Calculated properties

crystal & space group & system & theory & remark & result \\
\hline
Ba₂IrZnO₆ & Fm-3m & at 12 GPa & AM05+U & not the ground state & total magnetic moment per atom 0.19 μ_B/atom \\
SnTiO3 & P21/m & - & PET-OMAD-S (machine-learned potential) & - & polycrystalline shear modulus in the Voigt-Reuss-Hill approximation 39.22 GPa; Young's modulus E in the Hill approximation 91.12 GPa; Voigt-Reuss-Hill Poisson ratio ν$_{VRH}$ 0.162; aggregate compressional wave velocity V$_{P}$ 4.382 km/s; polycrystalline transverse sound velocity 2.784 km/s; Debye temperature Θ$_{D}$ from the average sound velocity 377.4 K \\
Ta$_{3}$Au$_{2}$ & No. 139 & - & HSE & - & E$_{f}$ -0.18 eV atom⁻¹ \\
Sn4GeTe5 & R-3m & - & GAM & without LO-TO splitting & maximum zone-center phonon frequency (no LO-TO splitting) 120 1/cm \\
HfAu$_{2}$ & No. 139 & on the lattice of TiAu2 & r²SCAN & - & average nearest-neighbor distance ⟨d$_{NN}$⟩ 2.812 Å; average nearest-neighbor distance at the 10-coordinate Hf site 2.829 Å \\
Si$_{2}$GeAl & No. 8 & on the lattice of Si2GeSn & HSE & - & electronic DOS in a window of about ±0.2 eV centered on the Fermi energy 0.282 states/eV per atom; Fermi velocity averaged over the Fermi surface 8.791 10⁵ m/s \\
Ni$_{6}$InSn & No. 187 & - & r²SCAN & - & intrinsic resistivity at 300 K 19.0 uOhm cm \\
MoRh$_{2}$Al & No. 123 & - & r²SCAN+rVV10 & - & E$_{f}$ -0.65 eV atom⁻¹ \\
PdNiCuSn & No. 119 & - & GGA-PBEsol & - & intrinsic resistivity at 300 K 6.9 uOhm cm \\
KIrS$_{2}$ & No. 164 & - & GGA-PBEsol & without LO-TO splitting & maximum zone-center phonon frequency (no LO-TO splitting) 344 1/cm \\
Ti$_{2}$SnS$_{6}$ & No. 164 & - & r²SCAN+rVV10 & - & V/N 20.6 A^3/atom \\
LuRhF$_{6}$ & No. 148 & - & HSE & - & theoretical minimum direct energy gap 4.502 eV \\
Al2In2PAsSb2 & Fmm2 & -1% uniaxial strain along [100] & GGA-PBEsol & - & energy relative to the unstrained structure 0.690 meV atom⁻¹; longitudinal stress in uniaxial tension (+) or compression (−) -0.803 GPa \\
CaScCu$_{2}$Ga$_{2}$ & No. 164 & - & GGA-PBEsol & - & E$_{f}$ -0.47 eV atom⁻¹ \\
Na$_{2}$Mg$_{2}$SbP & No. 99 & 1 + 1 superlattice & GGA-PBEsol & - & E$_{f}$ -0.53 eV atom⁻¹ \\
MgHfPtZn & No. 216 & - & r²SCAN & - & electronic DOS in a window of about ±0.2 eV centered on the Fermi energy 0.426 states/eV per atom; Fermi velocity averaged over the Fermi surface 4.558 10⁵ m/s \\